Calculated properties

At the HSE06 level, KB5O7(OH)2·H2O (space group #14) shows a calculated bandgap energy of 8.16 eV.
According to r2SCAN+U, FeLi6Br8 (space group #139) has a calculated bandgap energy of 3.24 eV.